Computed values

Formula  Space group  Method  Result
iron titanium oxide FeTiO3  Cc  r2SCAN+U  largest altermagnetic band splitting 0.07 eV; mean altermagnetic spin-splitting energy ⟨ΔE⟩ 0.019 eV; stabilization energy of the best altermagnetic state over the best non-altermagnetic state 1.3 meV per magnetic atom
zinc tantalum nitride ZnTa2N4  P4122  r2SCAN meta-GGA  formation energy per atom -0.87 eV per atom